Simulation summary

Q: What does DFT-r2SCAN give for TiTa2Ge6 in C222 ([001] axis strained uniaxially by +1.6%)?
A: The maximum first-shell bond length around germanium is 2.897 Å and the mean ε_trans is -0.300 %.

Q: What does DFT-HSE06 give for monoclinic copper germanium sulfide ((100) plane strained biaxially by -3%)?
A: The maximum first-shell bond length around germanium is 2.295 Å.

Task: estimate the DFT-r2SCAN result for Zr3Ge4 in Cmcm ((100) plane strained biaxially by +2%).
Answer: maximum first-shell bond length around germanium 3.018 Å and εzz (z normal to the (100) plane) -1.608 %

Q: What does DFT-r2SCAN give for Ti2NbSiGe5 in C2 (at 4 gigapascals)?
A: The maximum first-shell bond length around germanium is 2.873 Å and the volume change is -2.675 %.